Calculated properties

Formula  Space group  System  Method  Remark  Result
C-type Sc2O3  -  substitutional boron on the scandium site, 24d site, coordinated by 6 O at 2.12 Å on average, elemental reservoirs  r2SCAN with HSE06 band edges  not checked against measurements  formation energy ΔEf with the Fermi level at the center of the bandgap 5.20 eV; energetically most favorable charge state, Fermi level halfway between VBM and CBM 0.00 e
hexagonal La2O3  P-3m1  Si on La's site, with the pure elements as reservoirs  HSE06  a hybrid suits this metal reservoir poorly; not checked against measurements  formation energy ΔEf with the Fermi level at the center of the bandgap 1.64 eV; energetically most favorable charge state, Fermi level halfway between VBM and CBM 1 e; formation energy (charge +1, Fermi level at VBM) -1.00 eV
ordered Hf0.5Zr0.5O2  No. 2  substitutional antimony on the hafnium site, ordered structure, atoms exchanged with the bulk elements  r2SCAN with HSE06 band edges  not checked against measurements  formation energy ΔEf with the Fermi level at the center of the bandgap 7.53 eV; energetically most favorable charge state, Fermi level halfway between VBM and CBM 1 e
HfO2  No. 29  substitutional nitrogen on the oxygen site, substitutional 4a site bonded to 3 Hf and 1 O, mean bond length at the site 2.21 Å, atoms exchanged with the pure elemental phases  HSE06  not checked against measurements  formation energy ΔEf with the Fermi level at the center of the bandgap 4.66 eV; energetically most favorable charge state, Fermi level halfway between VBM and CBM -1 e; formation energy (charge +4, Fermi level at VBM) -0.53 eV; formation energy (charge +3, Fermi level at VBM) 0.32 eV; formation energy (charge +2, Fermi level at VBM) 1.90 eV; formation energy (charge +1, Fermi level at VBM) 3.57 eV
alpha-As2Se3  -  substitutional boron on the selenium site, Wyckoff site 4e with 2 As neighbors at an average distance of 2.41 Å, chemical potentials set to those of the pure elements  r2SCAN+rVV10 with HSE06 band edges  a lower state may be missing; not checked against measurements  formation energy ΔEf with the Fermi level at the center of the bandgap 1.74 eV; energetically most favorable charge state, Fermi level halfway between VBM and CBM -1 e
rutile MgF2  No. 136  substitutional scandium on the magnesium site, each chemical potential set to the energy per atom of the pure element  rev-vdW-DF2 with HSE06 band edges  not checked against measurements  formation energy ΔEf with the Fermi level at the center of the bandgap -1.62 eV; energetically most favorable charge state, Fermi level halfway between VBM and CBM 1 e
gamma-InSe  No. 160  interstitial tantalum, each chemical potential set to the energy per atom of the pure element  HSE06  a lower state may be missing; a hybrid suits this metal reservoir poorly; not checked against measurements  formation energy ΔEf with the Fermi level at the center of the bandgap 2.79 eV; energetically most favorable charge state, Fermi level halfway between VBM and CBM 2 e; formation energy (charge +3, Fermi level at VBM) 1.41 eV; formation energy (charge +2, Fermi level at VBM) 1.64 eV; formation energy (charge -1, Fermi level at VBM) 4.64 eV
cuprite Cu2O  -  substitutional zinc on the copper site, each chemical potential set to the energy per atom of the pure element  rev-vdW-DF2 with HSE06 band edges  not checked against measurements  formation energy ΔEf with the Fermi level at the center of the bandgap 0.04 eV; energetically most favorable charge state, Fermi level halfway between VBM and CBM 1 e
zinc-blende GaP  F-43m  N on P's site, with the pure elements as reservoirs  HSE06  not checked against measurements  formation energy ΔEf with the Fermi level at the center of the bandgap 1.30 eV; energetically most favorable charge state, Fermi level halfway between VBM and CBM 0.00 e; formation energy (charge 0, Fermi level at VBM) 1.30 eV; formation energy (charge -1, Fermi level at VBM) 3.44 eV
ordered In0.125Al0.875N  No. 8  interstitial chromium, ordered structure, atoms exchanged with the bulk elements  HSE06  a lower state may be missing; a hybrid suits this metal reservoir poorly; not checked against measurements  formation energy ΔEf with the Fermi level at the center of the bandgap 4.23 eV; energetically most favorable charge state, Fermi level halfway between VBM and CBM 2 e; formation energy (charge +3, Fermi level at VBM) -2.17 eV; formation energy (charge +2, Fermi level at VBM) -0.32 eV; formation energy (charge +1, Fermi level at VBM) 2.48 eV
inverse spinel Zn2SnO4  No. 91  substitutional gallium on the zinc site, substitutional 4a site bonded to 6 O, mean bond length at the site 2.13 Å, atoms exchanged with the pure elemental phases  HSE06  not checked against measurements  formation energy ΔEf with the Fermi level at the center of the bandgap -1.93 eV; energetically most favorable charge state, Fermi level halfway between VBM and CBM 1 e; formation energy (charge +1, Fermi level at VBM) -3.60 eV
cubic CdS  No. 216  substitutional nickel on the cadmium site, each chemical potential set to the energy per atom of the pure element  rev-vdW-DF2 with HSE06 band edges  not checked against measurements  formation energy ΔEf with the Fermi level at the center of the bandgap 1.56 eV; energetically most favorable charge state, Fermi level halfway between VBM and CBM 0.00 e